a-InGaZnO4 at a low density of 5.24 g/cm³, O atom (bonded to 1 In and 2 Ga at 1.80 to 2.13 Å), quenched sample no. 1, free of defects by r2SCAN with semicore states (remark: such values missed their lab check; a learned potential made the glass) -> ¹⁷O quadrupolar coupling constant C_Q 4.64 MHz